Computed values

r2SCAN+rVV10 gives Hg₈Cd₃AuTe₈S₄ (space group Cm) a net magnetic moment μ of 0.00 μ_B/atom. DFT-r2SCAN gives NdCo₉Ga₄ (space group I4/mcm) (remark: 4f levels left out) a calculated band gap of 0.00 eV. DFT-r2SCAN gives a WAlSi(21̄1̄2) slab (space group P3₂12) a γ_surf of 2.43 J m-2. r2SCAN0 gives Sn₈Ge₇MoF₄₈ (space group Fmmm) (remark: the magnetic order is undecided) a maximum local magnetic moment of 1.07 μB and a magnetization of 0.02 T. r2SCAN+rVV10 predicts that rubidium molybdate (Rb₂MoO₄) (space group C2/m) has a heat of formation of -2.30 eV atom⁻¹. Experimentally, it has a formation enthalpy of -1493.7 kJ/mol. DFT-r2SCAN gives Y₅Al₃C₄ (space group P4/mbm) a particle elongation (Gibbs–Wulff construction) of 1.03, a flatness of the Wulff polyhedron of 1, a percentage area of the main crystallographic form in the equilibrium habit of 34 %, a weighted surface energy of the Wulff shape of 1.478 J m-2, an energy of formation of a 5 nm nanocrystal of -0.320 eV atom⁻¹ and a Wulff shape sphericity Ψ of 0.95. band alignment in G0W0 (on r2SCAN's bands) gives a brownmillerite Sr₂In₂O₅(211) slab (remark: from the mean of two unlike faces) a G0W0 ionization potential of 5.63 eV and an electron affinity χ at the G_0W_0 level of 2.75 eV. DFT-r2SCAN predicts that Sc4Bi3Se (space group R-3m) has a weighted surface energy of the Wulff shape of 0.49 J m-2, a percentage area of the main crystallographic form in the equilibrium habit of 97 %, a flatness of the Wulff polyhedron of 1, a particle elongation (Gibbs–Wulff construction) of 1, a Wulff shape sphericity Ψ of 0.81 and an energy of formation of a 5 nm nanocrystal of -0.943 eV atom⁻¹. r2SCAN+rVV10 gives ordered Mg₀.₈Zn₀.₂O (space group C2/m) a net magnetic moment μ of 0.00 μ_B/atom. DFT-r2SCAN gives Sb₂₄BAs₇S₄₈ (space group Cm) a D_calc of 4.08 g/cm^3, an energy above the convex hull of competing phases of 31 meV per atom and a cohesive energy of the solid of 3.12 eV atom⁻¹. r2SCAN+rVV10 predicts that Sc₇Pt₂Te₂ (space group Imm2) has a shear modulus G of 39 GPa and an elastic modulus of 101 GPa. DFT-HSE06 predicts that Dy₂Zr₂O₇ (space group Fd3̄m) (remark: 4f levels left out) has a calculated band gap of 4.33 eV.